* TiP (titanium(III) phosphide) (Fm-3m, cubic): PBE bulk modulus 137 GPa